Simulation summary

[AMSET without the carriers' screening of phonons (r2SCAN's bands fitted to HSE06's, with spin-orbit coupling)] BiRhSe (space group Pbca), temperature: 600, bands: hse06, carriers: electrons, doping: 19: AMSET electron drift mobility at T = 600 K = 179 cm²/(V s), μe (AMSET, 600 K, second-best axis) = 179 cm²/(V s), relative contribution of polar optical phonons to electron scattering in the pure crystal at 600 K = 91 %, polar optical phonon scattering rate of electrons in the pure crystal at 600 K = 21.2 per ps, electron mobility at n = 10¹⁹ cm⁻³ and 600 K (AMSET) = 142 cm²/(V s), AMSET n-type conductivity at 600 K for n = 10¹⁹ cm⁻³ = 228 S/cm
[AMSET without the carriers' screening of phonons (r2SCAN's bands fitted to HSE06's, with spin-orbit coupling)] GeSbS (space group Pnna), temperature: 600, bands: hse06, carriers: electrons, doping: 19: AMSET electron drift mobility at T = 600 K = 16 cm²/(V s), μe (AMSET, 600 K, second-best axis) = 18 cm²/(V s), relative contribution of polar optical phonons to electron scattering in the pure crystal at 600 K = 92 %, polar optical phonon scattering rate of electrons in the pure crystal at 600 K = 134.2 per ps, electron mobility at n = 10¹⁹ cm⁻³ and 600 K (AMSET) = 13 cm²/(V s), AMSET n-type conductivity at 600 K for n = 10¹⁹ cm⁻³ = 20 S/cm
[AMSET without the carriers' screening of phonons (r2SCAN's bands fitted to HSE06's, with spin-orbit coupling)] MgZn2As2 (space group P-3m1), temperature: 600, bands: hse06, carriers: electrons, doping: 19: AMSET electron drift mobility at T = 600 K = 115 cm²/(V s), μe (AMSET, 600 K, second-best axis) = 112 cm²/(V s), relative contribution of polar optical phonons to electron scattering in the pure crystal at 600 K = 95 %, polar optical phonon scattering rate of electrons in the pure crystal at 600 K = 74.8 per ps, electron mobility at n = 10¹⁹ cm⁻³ and 600 K (AMSET) = 105 cm²/(V s), AMSET n-type conductivity at 600 K for n = 10¹⁹ cm⁻³ = 168 S/cm
[AMSET without the carriers' screening of phonons (r2SCAN's bands fitted to HSE06's, with spin-orbit coupling)] CsNbW2Se6 (space group P-62m), temperature: 600, bands: hse06, carriers: electrons, doping: 19: AMSET electron drift mobility at T = 600 K = 25 cm²/(V s), μe (AMSET, 600 K, second-best axis) = 38 cm²/(V s), relative contribution of polar optical phonons to electron scattering in the pure crystal at 600 K = 89 %, polar optical phonon scattering rate of electrons in the pure crystal at 600 K = 127.8 per ps, electron mobility at n = 10¹⁹ cm⁻³ and 600 K (AMSET) = 21 cm²/(V s), AMSET n-type conductivity at 600 K for n = 10¹⁹ cm⁻³ = 34 S/cm
[AMSET without the carriers' screening of phonons (r2SCAN's bands fitted to HSE06's, with spin-orbit coupling)] ordered Mg0.5Hg0.5As4 (space group P21), temperature: 600, bands: hse06, carriers: electrons, doping: 19: AMSET electron drift mobility at T = 600 K = 100 cm²/(V s), μe (AMSET, 600 K, second-best axis) = 95 cm²/(V s), relative contribution of polar optical phonons to electron scattering in the pure crystal at 600 K = 94 %, polar optical phonon scattering rate of electrons in the pure crystal at 600 K = 60.8 per ps, electron mobility at n = 10¹⁹ cm⁻³ and 600 K (AMSET) = 87 cm²/(V s), AMSET n-type conductivity at 600 K for n = 10¹⁹ cm⁻³ = 140 S/cm
[AMSET without the carriers' screening of phonons (r2SCAN's bands fitted to HSE06's, with spin-orbit coupling)] Th3P4 (space group I-43d), temperature: 600, bands: hse06, carriers: electrons, doping: 19: AMSET electron drift mobility at T = 600 K = 94 cm²/(V s), μe (AMSET, 600 K, second-best axis) = 94 cm²/(V s), relative contribution of polar optical phonons to electron scattering in the pure crystal at 600 K = 97 %, polar optical phonon scattering rate of electrons in the pure crystal at 600 K = 53.5 per ps, electron mobility at n = 10¹⁹ cm⁻³ and 600 K (AMSET) = 83 cm²/(V s), AMSET n-type conductivity at 600 K for n = 10¹⁹ cm⁻³ = 134 S/cm
[AMSET without the carriers' screening of phonons (r2SCAN's bands fitted to HSE06's, with spin-orbit coupling)] Li2HgGeTe4 (space group I-42m), temperature: 600, bands: hse06, carriers: electrons, doping: 19: AMSET electron drift mobility at T = 600 K = 78 cm²/(V s), μe (AMSET, 600 K, second-best axis) = 84 cm²/(V s), relative contribution of polar optical phonons to electron scattering in the pure crystal at 600 K = 94 %, polar optical phonon scattering rate of electrons in the pure crystal at 600 K = 100.3 per ps, electron mobility at n = 10¹⁹ cm⁻³ and 600 K (AMSET) = 68 cm²/(V s), AMSET n-type conductivity at 600 K for n = 10¹⁹ cm⁻³ = 108 S/cm
[AMSET without the carriers' screening of phonons (r2SCAN's bands fitted to HSE06's, with spin-orbit coupling)] GeSiTe3 (space group R-3), temperature: 600, bands: hse06, carriers: electrons, doping: 19: AMSET electron drift mobility at T = 600 K = 60 cm²/(V s), μe (AMSET, 600 K, second-best axis) = 85 cm²/(V s), relative contribution of polar optical phonons to electron scattering in the pure crystal at 600 K = 82 %, polar optical phonon scattering rate of electrons in the pure crystal at 600 K = 38.9 per ps, electron mobility at n = 10¹⁹ cm⁻³ and 600 K (AMSET) = 40 cm²/(V s), AMSET n-type conductivity at 600 K for n = 10¹⁹ cm⁻³ = 64 S/cm
[AMSET without the carriers' screening of phonons (r2SCAN's bands fitted to HSE06's, with spin-orbit coupling)] CsInSb4 (space group C2), temperature: 600, bands: hse06, carriers: electrons, doping: 19: AMSET electron drift mobility at T = 600 K = 41 cm²/(V s), μe (AMSET, 600 K, second-best axis) = 36 cm²/(V s), relative contribution of polar optical phonons to electron scattering in the pure crystal at 600 K = 86 %, polar optical phonon scattering rate of electrons in the pure crystal at 600 K = 84.5 per ps, electron mobility at n = 10¹⁹ cm⁻³ and 600 K (AMSET) = 33 cm²/(V s), AMSET n-type conductivity at 600 K for n = 10¹⁹ cm⁻³ = 53 S/cm
[AMSET without the carriers' screening of phonons (r2SCAN's bands fitted to HSE06's, with spin-orbit coupling)] Y4C3 (space group I-43d): AMSET electron drift mobility at T = 600 K = 28 cm²/(V s), (S²σ)_max (n-type, T = 600 K, AMSET) = 9.1 μW/(cm K²), AMSET-predicted Seebeck coefficient α at 600 K for 10¹⁹ cm⁻³ electron doping = -332 μV/K, maximum figure of merit zT under electron doping at 600 K using an assumed lattice thermal conductivity = 0.41, μe (AMSET, 600 K, second-best axis) = 28 cm²/(V s), polar optical phonon scattering rate of electrons in the pure crystal at 600 K = 128.8 per ps
[AMSET without the carriers' screening of phonons (r2SCAN's bands fitted to HSE06's, with spin-orbit coupling)] Ba2SrNi3O9 (space group R-3c), temperature: 600, bands: hse06, carriers: electrons, doping: 19: AMSET electron drift mobility at T = 600 K = 1 cm²/(V s), μe (AMSET, 600 K, second-best axis) = 1 cm²/(V s), relative contribution of polar optical phonons to electron scattering in the pure crystal at 600 K = 98 %, polar optical phonon scattering rate of electrons in the pure crystal at 600 K = 378.3 per ps, electron mobility at n = 10¹⁹ cm⁻³ and 600 K (AMSET) = 1 cm²/(V s), AMSET n-type conductivity at 600 K for n = 10¹⁹ cm⁻³ = 1 S/cm
[AMSET without the carriers' screening of phonons (r2SCAN's bands fitted to HSE06's, with spin-orbit coupling)] NaInSb3As (space group Pnma), temperature: 600, bands: hse06, carriers: electrons, doping: 19: AMSET electron drift mobility at T = 600 K = 31 cm²/(V s), μe (AMSET, 600 K, second-best axis) = 33 cm²/(V s), relative contribution of polar optical phonons to electron scattering in the pure crystal at 600 K = 89 %, polar optical phonon scattering rate of electrons in the pure crystal at 600 K = 100.3 per ps, electron mobility at n = 10¹⁹ cm⁻³ and 600 K (AMSET) = 28 cm²/(V s), AMSET n-type conductivity at 600 K for n = 10¹⁹ cm⁻³ = 44 S/cm
[AMSET without the carriers' screening of phonons (r2SCAN's bands fitted to HSE06's, with spin-orbit coupling)] sulvanite Cu3NbTe4 (space group P-43m), temperature: 600, bands: hse06, carriers: electrons, doping: 19: AMSET electron drift mobility at T = 600 K = 49 cm²/(V s), μe (AMSET, 600 K, second-best axis) = 49 cm²/(V s), relative contribution of polar optical phonons to electron scattering in the pure crystal at 600 K = 78 %, polar optical phonon scattering rate of electrons in the pure crystal at 600 K = 23.2 per ps, electron mobility at n = 10¹⁹ cm⁻³ and 600 K (AMSET) = 29 cm²/(V s), AMSET n-type conductivity at 600 K for n = 10¹⁹ cm⁻³ = 47 S/cm
[AMSET without the carriers' screening of phonons (r2SCAN's bands fitted to HSE06's, with spin-orbit coupling)] Bi4CuSnIr7Se11 (space group R3), temperature: 600, bands: hse06, carriers: electrons, doping: 19: AMSET electron drift mobility at T = 600 K = 27 cm²/(V s), μe (AMSET, 600 K, second-best axis) = 24 cm²/(V s), relative contribution of polar optical phonons to electron scattering in the pure crystal at 600 K = 97 %, polar optical phonon scattering rate of electrons in the pure crystal at 600 K = 67.8 per ps, electron mobility at n = 10¹⁹ cm⁻³ and 600 K (AMSET) = 24 cm²/(V s), AMSET n-type conductivity at 600 K for n = 10¹⁹ cm⁻³ = 39 S/cm
[AMSET without the carriers' screening of phonons (r2SCAN's bands fitted to HSE06's, with spin-orbit coupling)] Sr3LuBi3 (space group P213), temperature: 600, bands: hse06, carriers: electrons, doping: 19: AMSET electron drift mobility at T = 600 K = 5 cm²/(V s), μe (AMSET, 600 K, second-best axis) = 5 cm²/(V s), relative contribution of polar optical phonons to electron scattering in the pure crystal at 600 K = 96 %, polar optical phonon scattering rate of electrons in the pure crystal at 600 K = 262.1 per ps, electron mobility at n = 10¹⁹ cm⁻³ and 600 K (AMSET) = 5 cm²/(V s), AMSET n-type conductivity at 600 K for n = 10¹⁹ cm⁻³ = 8 S/cm
[AMSET without the carriers' screening of phonons (r2SCAN's bands fitted to HSE06's, with spin-orbit coupling)] Si2Te3 (space group P1), temperature: 600, bands: hse06, carriers: electrons, doping: 19: AMSET electron drift mobility at T = 600 K = 4 cm²/(V s), μe (AMSET, 600 K, second-best axis) = 4 cm²/(V s), relative contribution of polar optical phonons to electron scattering in the pure crystal at 600 K = 86 %, polar optical phonon scattering rate of electrons in the pure crystal at 600 K = 116.8 per ps, electron mobility at n = 10¹⁹ cm⁻³ and 600 K (AMSET) = 3 cm²/(V s), AMSET n-type conductivity at 600 K for n = 10¹⁹ cm⁻³ = 5 S/cm
[AMSET without the carriers' screening of phonons (r2SCAN's bands fitted to HSE06's, with spin-orbit coupling)] ordered Hg0.5Zn0.5Se (space group Pna21), temperature: 600, bands: hse06, carriers: electrons, doping: 19: AMSET electron drift mobility at T = 600 K = 221 cm²/(V s), μe (AMSET, 600 K, second-best axis) = 219 cm²/(V s), relative contribution of polar optical phonons to electron scattering in the pure crystal at 600 K = 98 %, polar optical phonon scattering rate of electrons in the pure crystal at 600 K = 79.4 per ps, electron mobility at n = 10¹⁹ cm⁻³ and 600 K (AMSET) = 162 cm²/(V s), AMSET n-type conductivity at 600 K for n = 10¹⁹ cm⁻³ = 259 S/cm
[AMSET without the carriers' screening of phonons (r2SCAN's bands fitted to HSE06's, with spin-orbit coupling)] Se2S (space group C2), temperature: 600, bands: hse06, carriers: electrons, doping: 19: AMSET electron drift mobility at T = 600 K = 26 cm²/(V s), μe (AMSET, 600 K, second-best axis) = 20 cm²/(V s), relative contribution of polar optical phonons to electron scattering in the pure crystal at 600 K = 35 %, polar optical phonon scattering rate of electrons in the pure crystal at 600 K = 37.0 per ps, electron mobility at n = 10¹⁹ cm⁻³ and 600 K (AMSET) = 20 cm²/(V s), AMSET n-type conductivity at 600 K for n = 10¹⁹ cm⁻³ = 33 S/cm
[AMSET without the carriers' screening of phonons (r2SCAN's bands fitted to HSE06's, with spin-orbit coupling)] ordered SnTe0.5Se0.5 (space group Pmc21), temperature: 600, bands: hse06, carriers: electrons, doping: 19: AMSET electron drift mobility at T = 600 K = 72 cm²/(V s), μe (AMSET, 600 K, second-best axis) = 62 cm²/(V s), relative contribution of polar optical phonons to electron scattering in the pure crystal at 600 K = 83 %, polar optical phonon scattering rate of electrons in the pure crystal at 600 K = 80.9 per ps, electron mobility at n = 10¹⁹ cm⁻³ and 600 K (AMSET) = 67 cm²/(V s), AMSET n-type conductivity at 600 K for n = 10¹⁹ cm⁻³ = 107 S/cm
[AMSET without the carriers' screening of phonons (r2SCAN's bands fitted to HSE06's, with spin-orbit coupling)] Ag2AlBSe4 (space group I-4): AMSET electron drift mobility at T = 600 K = 133 cm²/(V s), (S²σ)_max (n-type, T = 600 K, AMSET) = 5.0 μW/(cm K²), AMSET-predicted Seebeck coefficient α at 600 K for 10¹⁹ cm⁻³ electron doping = -175 μV/K, maximum figure of merit zT under electron doping at 600 K using an assumed lattice thermal conductivity = 0.25, μe (AMSET, 600 K, second-best axis) = 127 cm²/(V s), polar optical phonon scattering rate of electrons in the pure crystal at 600 K = 65.1 per ps
[AMSET without the carriers' screening of phonons (r2SCAN's bands fitted to HSE06's, with spin-orbit coupling)] AgMgGaSe3 (space group Cm): AMSET electron drift mobility at T = 600 K = 123 cm²/(V s), (S²σ)_max (n-type, T = 600 K, AMSET) = 4.3 μW/(cm K²), AMSET-predicted Seebeck coefficient α at 600 K for 10¹⁹ cm⁻³ electron doping = -173 μV/K, maximum figure of merit zT under electron doping at 600 K using an assumed lattice thermal conductivity = 0.22, μe (AMSET, 600 K, second-best axis) = 111 cm²/(V s), polar optical phonon scattering rate of electrons in the pure crystal at 600 K = 73.6 per ps
[AMSET without the carriers' screening of phonons (r2SCAN's bands fitted to HSE06's, with spin-orbit coupling)] BaCdZnSb2 (space group Pnma), temperature: 600, bands: hse06, carriers: electrons, doping: 19: AMSET electron drift mobility at T = 600 K = 71 cm²/(V s), μe (AMSET, 600 K, second-best axis) = 52 cm²/(V s), relative contribution of polar optical phonons to electron scattering in the pure crystal at 600 K = 91 %, polar optical phonon scattering rate of electrons in the pure crystal at 600 K = 78.4 per ps, electron mobility at n = 10¹⁹ cm⁻³ and 600 K (AMSET) = 64 cm²/(V s), AMSET n-type conductivity at 600 K for n = 10¹⁹ cm⁻³ = 104 S/cm
[AMSET without the carriers' screening of phonons (r2SCAN's bands fitted to HSE06's, with spin-orbit coupling)] Na2AuSb (space group Cmcm), temperature: 600, bands: hse06, carriers: electrons, doping: 19: AMSET electron drift mobility at T = 600 K = 89 cm²/(V s), μe (AMSET, 600 K, second-best axis) = 34 cm²/(V s), relative contribution of polar optical phonons to electron scattering in the pure crystal at 600 K = 95 %, polar optical phonon scattering rate of electrons in the pure crystal at 600 K = 77.4 per ps, electron mobility at n = 10¹⁹ cm⁻³ and 600 K (AMSET) = 80 cm²/(V s), AMSET n-type conductivity at 600 K for n = 10¹⁹ cm⁻³ = 128 S/cm
[AMSET without the carriers' screening of phonons (r2SCAN's bands fitted to HSE06's, with spin-orbit coupling)] LuSc5Au6Sb8 (space group I-4), temperature: 600, bands: hse06, carriers: electrons, doping: 19: AMSET electron drift mobility at T = 600 K = 139 cm²/(V s), μe (AMSET, 600 K, second-best axis) = 140 cm²/(V s), relative contribution of polar optical phonons to electron scattering in the pure crystal at 600 K = 89 %, polar optical phonon scattering rate of electrons in the pure crystal at 600 K = 29.3 per ps, electron mobility at n = 10¹⁹ cm⁻³ and 600 K (AMSET) = 122 cm²/(V s), AMSET n-type conductivity at 600 K for n = 10¹⁹ cm⁻³ = 196 S/cm